Task: estimate the PBEsol result for RbAlAs (No. 12).
Answer: volume 27 Å³/atom